Formula  Space group  Case  Method  Remark  Result
ordered MoS0.5Te1.5  P-3m1, trigonal  -1% isotropic strain within the (0001) plane  DFT (LDA)  -  energy relative to the unstrained cell 2.805 meV/atom; mean in-plane stress, positive in tension -2.018 GPa
ZnCdCl4  P2221  -  PET-MAD-S 1.6 (machine-learned potential)  without LO-TO splitting  highest zone-center phonon frequency 299 cm⁻¹
Ti3Co2Ir3  P-62m, hexagonal  [0001] axis strained uniaxially by -1.2%  r2SCAN+SOC  -  volume 13.6 Å³ per atom
SrHfIr2Al  I-4m2  -  DFT-HSE06  doubtful: it includes the strain energy of another functional's geometry  formation energy -0.78 eV per atom
Zn2SbTe  P-6m2  -  DFT-r2SCAN  -  resistivity times mean free path, ρλ (along c) 35.89 10⁻¹⁶ Ω m²
Ta2Pd  I4/mcm, tetragonal  -  PET-MAD-S 1.6 (machine-learned potential)  -  shear modulus (Hill average) 43.14 GPa; Young's modulus (Hill average) 120.5 GPa; energy relative to the P4/nmm structure 149.6 meV/atom; Poisson's ratio (Hill average) 0.397; longitudinal speed of sound in a polycrystal 4.109 km/s; transverse speed of sound in a polycrystal 1.699 km/s
Ba2SnPbO6  C2/m, monoclinic  -  DFT-r2SCAN  -  shear modulus (Hill average) 40.11 GPa; Young's modulus (Hill average) 109.5 GPa; highest zone-centre vibration of the computed cell 692.1 cm⁻¹; Poisson's ratio (Hill average) 0.365; longitudinal speed of sound in a polycrystal 4.929 km/s; transverse speed of sound in a polycrystal 2.275 km/s
Li6TePo2  Immm, orthorhombic  -  DFT-r2SCAN  doubtful  mean electron effective mass 0.35 electron masses
MgAg2GeS4  I-42m, tetragonal  -  DFT-PBEsol  -  formation energy -0.54 eV per atom
BaMgPH  P6_3mc, hexagonal  -  DFT-PBEsol  -  formation energy -0.81 eV per atom
SrNiIn3  Fmm2  -  r2SCAN+rVV10  doubtful  density of states within about 0.4 eV of the Fermi level 0.495 states/eV per atom
CsRb3Au2Bi2  Pm  -  mBEEF  -  formation energy -0.55 eV per atom
Au2CuSbSe4  I-42m, tetragonal  under an applied pressure of 1 GPa  r2SCAN+SOC  -  volume 25.0 Å³ per atom
γ′-TiCo3  -  -1.2% isotropic strain within the (110) plane  PET-OMat-S (machine-learned potential)  -  lowest optical phonon at the zone centre (negative if imaginary) 189.7 cm⁻¹
RhIn2  I4/mcm, tetragonal  -  DFT-r2SCAN  doubtful  lowest optical phonon at the zone centre (negative if imaginary) 82.43 cm⁻¹
Rb2MgI3Cl  Immm, orthorhombic  -  DFT-PBEsol  -  formation energy -1.61 eV per atom